Simulation summary

a-InGaZnO4 (cooling rate 3 K/ps), O atom (neighbours Ga at 1.86 Å (which has 4 O), Zn at 1.98 Å (5 O), Ga at 2.09 Å (6 O), In at 2.39 Å (3 O); 3.49 Å from the defect) at an O vacancy (charge 0; the missing O was bonded to 1 In, 1 Ga and 2 Zn; nearest metals In at 1.5 Å, Ga at 1.8 Å, Zn at 2.2 Å, Zn at 2.7 Å and Ga at 3.5 Å), 1 eV broadening, energy scale calibrated to ZnO's measured peak by LAK with a full core hole on r2SCAN geometries (remark: such values missed their lab check; a learned potential made the glass; includes a lasting rearrangement of the glass) -> O K-edge onset energy (σ = 0.25 Mb) 532.37 eV, normalized first moment of the O K-edge XAS spectrum over 528–548 eV 538.49 eV, 1st peak energy in O K-XANES (of 2 peaks) 534.4 eV, O K-edge XAS peak position (peak 2 of 2) 539.5 eV